DFT results

Q: What does DD-PBE0 on HSE06 geometries give for a Cd_Ga center in monoclinic Ga2O3 (charge +1, spin 1, on the Ga site with 6 O at a mean 2.00 Å, about Cs symmetry)?
A: The combined contribution of all cadmium atoms to the net spin magnetisation is 0.18 electrons, the combined contribution of all gallium atoms to the net spin magnetisation is -0.03 electrons and the combined contribution of all oxygen atoms to the net spin magnetisation is 1.85 electrons.

Q: What does PBEsol on HSE06 geometries give for a nearest-neighbor Cd_Ga–Mg_Ga pair in GaP (-1 charge state, S = 1/2, symmetry close to Cs)?
A: The combined contribution of all cadmium atoms to the net spin magnetisation is 0.04 electrons, the combined contribution of all gallium atoms to the net spin magnetisation is 0.09 electrons, the combined contribution of all magnesium atoms to the net spin magnetisation is 0.02 electrons and the combined contribution of all phosphorus atoms to the net spin magnetisation is 0.85 electrons.